Computed values

With r2SCAN+rVV10, we obtain for AgTiNbO5 in P-1 a crystal density of 5.16 g cm⁻³, a formation energy ΔEcp relative to the most competing phases of 22 meV per atom and an E_coh of 6.21 eV atom⁻¹.

With DFT (r2SCAN), we obtain for BaAlSn3 in P2/m a crystal density of 5.54 g cm⁻³, a formation energy ΔEcp relative to the most competing phases of 10 meV per atom, an E_coh of 3.49 eV atom⁻¹ and a density of states at the Fermi level of 0.12 per eV per atom.

With r2SCAN+rVV10, we obtain for ZnB4Sb3 in P1 a crystal density of 5.48 g cm⁻³, a formation energy ΔEcp relative to the most competing phases of 78 meV per atom, an E_coh of 4.35 eV atom⁻¹ and a density of states at the Fermi level of 0.12 per eV per atom.

Calculations on MnScVO5 in C2/c with r2SCAN+U yield a crystal density of 3.61 g cm⁻³ and a formation energy ΔEcp relative to the most competing phases of 43 meV per atom.